Calculated properties

Task: estimate the optB88-vdW on rev-vdW-DF2 geometries result for an ordered monolayer of the phosphonic acid C10H6F17O3P (R-PO(OH)2 → RPO3H* + ½ H2, R = 1H,1H,2H,2H-perfluorodecyl) on clean W(110) (2.83 molecules/nm², 1 per cell) (remark: not checked against measurements).
Answer: monolayer formation energy per molecule from the uncoated substrate and the vapor (negative values favorable) -3.57 eV

Task: estimate the harmonic transition-state theory on r2SCAN+rVV10//rev-vdW-DF2 result for the reaction C2H5* → CH3CH* + H* on Mo(321) (remark: the same calculation in rev-vdW-DF2 missed its lab check on barriers).
Answer: log₁₀ of the forward rate constant k$_{f}$ (s⁻¹) at 200 °C 5.2, log₁₀ of the forward rate constant k$_{f}$ (s⁻¹) at 300 °C 6.5, log₁₀ of the forward rate constant k$_{f}$ (s⁻¹) at 400 °C 7.4 and log10 of the site-normalized backward rate constant in s⁻¹ at unit coverages, 300 °C 4.4

Q: What does ωB97M-V//r2SCAN+rVV10 give for BH$_{3}$ on Si(100)-(2×1) with each dimer atom capped by a single Cl (coverage 0.85 × 10¹⁴ cm⁻², molecular state) (remark: not checked against measurements; counts from the monomer, though the vapour can be largely dimers; at best metastable, as a reacted form is lower in r2SCAN+rVV10)?
A: The ΔE$_{ads}$ (negative means binding) is -0.33 eV.

Task: estimate the r²SCAN result for an O atom (bonded to 2 In and 1 Ga at 1.88 to 2.14 Å) in amorphous indium gallium oxide with an atomic In:Ga ratio of 1:1 (no defects, quench #3) (remark: such values missed their lab check; a learned potential made the glass).
Answer: ¹⁷O quadrupolar coupling constant C_Q 5.64 MHz and η$_{Q}$ 0.33